Compound	Symmetry	System	Theory	Remark	top zone-centre optical mode [cm^-1]
Pb2Sn2SSe3	Pmm2, #25	-1.5% uniaxial strain parallel to [010]	BEEF-vdW	without LO-TO splitting	183
CdZn3Se2Te2	R3m, #160	uniaxially strained by +2.25% along [11-20], zero transverse strain	r2SCAN	without LO-TO splitting	219
Sr2ZnS2F2	P-4m2, #115	-	HSE06	without LO-TO splitting	346
CsKPdGe2	P-6m2	+1% biaxial strain in the (10-10) plane	PBEsol	without LO-TO splitting	375
NbTaW2Si2	Fmm2, #42	-	HSE06	without LO-TO splitting	477
Ti6In2N	Fm-3m	-	HSE06	without LO-TO splitting	500
NbRu2Cu	P4/mmm, #123	-	HSE06	without LO-TO splitting	247
Ni3C	R-3c	-	PBEsol	without LO-TO splitting	705
Al3P2As	C222, #21	-	PET-OMAD-S (machine-learned potential)	without LO-TO splitting	432
RuSn2	I4/mcm, #140	-	HSE06	without LO-TO splitting	239
Rb2Ca2H4ClF	I4/mmm	-	PET-MAD-S 1.6 (machine-learned potential)	without LO-TO splitting	1213
BaInPdCd	R3m	-	PBEsol	without LO-TO splitting	158
ZrNbSb	I4/mmm	+2% biaxial strain in the (100) plane	r2SCAN	without LO-TO splitting	239
CsPSSe2	Immm, #71	uniaxially strained by +1.6% along [100], zero transverse strain	PET-OMAD-S (machine-learned potential)	without LO-TO splitting	505
KNa2VO4	I-42m, #121	at 7.5 gigapascals	r2SCAN	without LO-TO splitting	859
TaMn3Ge2C2	P3m1, #156	-	SevenNet-l3i5 (machine-learned potential)	without LO-TO splitting	603
Al2In2PAsSb2	Fmm2, #42	+1% uniaxial strain parallel to [100]	PET-OMat-S (machine-learned potential)	without LO-TO splitting	342
Hf2Ge	I4/mcm	-1% biaxial strain in the (001) plane	HISS	without LO-TO splitting	257
BaAg2As2	I4/mmm, #139	in the unit cell of BaAg2Si2	SevenNet-l3i5 (machine-learned potential)	without LO-TO splitting	219
CdPdAu6	I4/mmm, #139	-	PBEsol	without LO-TO splitting	164
MoV2N	P4/nmm, #129	-	HSE06	without LO-TO splitting	575
SrCaSb2O4Cl2	Amm2, #38	-	r2SCAN	without LO-TO splitting	610
Y3Zn2	Cmmm, #65	-	PET-OMAD-S (machine-learned potential)	without LO-TO splitting	185
AlSnSe3	P-31m, #162	-	r2SCAN+D3(BJ)	without LO-TO splitting	317